Computed values

crystal; system; method; remark; result
InGaZnO4 with an amorphous structure; "Zn atom (bonded to 4 O; 3.91 Å from the defect) at interstitial H (charge -1; as a hydroxyl; nearest metals Ga at 2.4 Å, Ga at 2.5 Å, Zn at 2.8 Å, Ga at 2.9 Å and Ga at 3.1 Å)"; DFT (r2SCAN); "such values missed their lab check; a learned potential made the glass; metals trap two of the electrons, and in HSE06 such forms are almost never as stable as charge +1"; "quadrupole coupling C_Q of ⁶⁷Zn 23.0 MHz; field-gradient asymmetry η 0.72"
amorphous In-Ga-Zn oxide (In:Ga:Zn = 2:3:1); "Zn atom (bonded to 4 O; 3.48 Å from the defect) at an O vacancy (charge +2; the missing O was bonded to 1 In, 1 Ga and 1 Zn; nearest metals In at 2.8 Å, Zn at 2.9 Å, Ga at 3.1 Å, In at 3.3 Å and Ga at 3.5 Å)"; LAK on r2SCAN geometries; "such values missed their lab check; a learned potential made the glass; includes a lasting rearrangement of the glass"; quadrupole coupling C_Q of ⁶⁷Zn 21.1 MHz